According to PBEsol on r²SCAN geometries, Zn_Zr in a-ZrB$_{2}$ (site-averaged) (remark: not checked against measurements; a learned potential made the glass; some hops differ from the host atom's; sites were chosen for an easy hop of the host's atom) has a binding energy to a neighbouring Zr vacancy (positive if they attract) of 0.28 eV.